Computed values

PbAs2O6 (P-31m) was studied in PET-OMat-S (machine-learned potential), where its volume equals 13 Å³/atom. Within LDA, ordered Sc0.5In0.5N (P4/mmm, No. 123) is found to have a volume of 12 Å³/atom. Within PBE, Cu3Rh (R-3m, No. 166) (on the lattice of NiCu3) is found to have a mean distance to the nearest neighbour of 2.498 Å and a mean distance from the Rh site to its 12 nearest neighbours of 2.568 Å. Within LDA, HgCs2Br4 (P2_1, No. 4) (on the lattice of Cs2HgI4) is found to have a mean electron effective mass of 0.48 m_e. ordered K0.5Rb0.5AuO2 (Amm2, No. 38) (-2% biaxial strain in the (001) plane) was studied in PBEsol, where its computed band gap equals 1.4 eV. ReSSe (R3m, No. 160) was studied in PBE+D3(BJ), where its density equals 9.172 g/cm³, its mean distance to the nearest neighbour equals 2.436 Å, its lattice constant a equals 3.123 Å, its lattice constant c equals 19.11 Å and its mean distance from the Re site to its 6 nearest neighbours equals 2.472 Å. Within PET-OMAD-S+D3(BJ) (machine-learned potential), CdMgPI (P3m1, No. 156) (+0.5% biaxial strain in the (0001) plane) is found to have an energy relative to the unstrained cell of 0.489 meV/atom and a mean in-plane stress, positive in tension of 0.539 GPa. GaIn2S4 (P3m1, No. 156) was studied in PBE+D3(BJ), where its lattice constant a equals 3.921 Å, its lattice constant c equals 12.56 Å, its density equals 4.246 g/cm³ and its mean distance to the nearest neighbour equals 2.456 Å.